Within DD-PBE0 on HSE06 geometries, the complex formed by a Sc atom occupying a Hf lattice site and a Sc atom occupying a Hf lattice site (ScHf–ScHf) in monoclinic HfO₂ (charge -1, spin 1/2, about C1 symmetry, nucleus: Sc with 7 O at 2.06 to 2.26 Å, part of the defect, 2.14 Å from the atom with the most spin) (remark: this charge is never the stable one) is found to have a net spin on the atom (in its Voronoi cell) of -0.011 electrons.